## In3S2 (space group R-3m, No. 166), spin-orbit: if heavy
isotropic Eliashberg theory in r2SCAN results
superconducting temperature by isotropic Eliashberg theory in r2SCAN, with any correction for spin-orbit coupling: 1.0 K

## Hf3MgN4 (space group R-3m, No. 166), spin-orbit: if heavy
Eliashberg theory (on r2SCAN's linear response, with PBEsol's spin-orbit correction) results
superconducting temperature by isotropic Eliashberg theory in r2SCAN, with any correction for spin-orbit coupling: 10.6 K
superconducting temperature by anisotropic Eliashberg theory in r2SCAN, with any correction for spin-orbit coupling: 11.5 K
electron-phonon coupling λ: 0.88
logarithmic mean energy of the phonons that couple: 21.7 meV
Sommerfeld coefficient γ in r2SCAN, with any correction for spin-orbit coupling: 7.33 mJ/(mol K²)
London penetration depth without defects in r2SCAN, with any correction for spin-orbit coupling: 54 nm

## Mo3B4 (space group Immm, No. 71)
isotropic Eliashberg theory in r2SCAN results
superconducting temperature by isotropic Eliashberg theory in r2SCAN, with any correction for spin-orbit coupling: 12.2 K

## Al6CuRu5 (space group P-3m1, No. 164), spin-orbit: if heavy
isotropic Eliashberg theory in r2SCAN results
superconducting temperature by isotropic Eliashberg theory in r2SCAN, with any correction for spin-orbit coupling: 0.0 K

## NbNiAs2 (space group Pnma)
isotropic Eliashberg theory in r2SCAN results
superconducting temperature by isotropic Eliashberg theory in r2SCAN, with any correction for spin-orbit coupling: 0.0 K

## Mo2NiB2 (space group Immm)
isotropic Eliashberg theory in r2SCAN results
superconducting temperature by isotropic Eliashberg theory in r2SCAN, with any correction for spin-orbit coupling: 0.0 K

## antiperovskite InLa3N (space group Pm-3m, No. 221)
isotropic Eliashberg theory in r2SCAN results
superconducting temperature by isotropic Eliashberg theory in r2SCAN, with any correction for spin-orbit coupling: 0.0 K

## TbCd3 (space group P63/mmc)
isotropic Eliashberg theory in r2SCAN results
superconducting temperature by isotropic Eliashberg theory in r2SCAN, with any correction for spin-orbit coupling: 0.2 K

## Ni2Mg3Sc2 (space group Cmmm, No. 65)
isotropic Eliashberg theory in r2SCAN results
superconducting temperature by isotropic Eliashberg theory in r2SCAN, with any correction for spin-orbit coupling: 0.0 K

## CdCu2La2 (space group Cmmm, No. 65)
isotropic Eliashberg theory in r2SCAN results
superconducting temperature by isotropic Eliashberg theory in r2SCAN, with any correction for spin-orbit coupling: 2.5 K

## Co3NiSi8 (space group Pm-3m)
isotropic Eliashberg theory in r2SCAN results
superconducting temperature by isotropic Eliashberg theory in r2SCAN, with any correction for spin-orbit coupling: 0.0 K

## ZrNbSi (space group Pnma)
isotropic Eliashberg theory in r2SCAN results
superconducting temperature by isotropic Eliashberg theory in r2SCAN, with any correction for spin-orbit coupling: 0.0 K

## CuYSi2 (space group Cmcm, No. 63)
isotropic Eliashberg theory in r2SCAN results
superconducting temperature by isotropic Eliashberg theory in r2SCAN, with any correction for spin-orbit coupling: 0.0 K

## CoIn3 (space group P42/mnm)
isotropic Eliashberg theory in r2SCAN results
superconducting temperature by isotropic Eliashberg theory in r2SCAN, with any correction for spin-orbit coupling: 0.0 K

## KBa2Nb3O9 (space group P-3m1)
isotropic Eliashberg theory in r2SCAN results
superconducting temperature by isotropic Eliashberg theory in r2SCAN, with any correction for spin-orbit coupling: 0.0 K

## Zn7Mo (space group Fm-3m, No. 225)
isotropic Eliashberg theory in r2SCAN results
superconducting temperature by isotropic Eliashberg theory in r2SCAN, with any correction for spin-orbit coupling: 0.0 K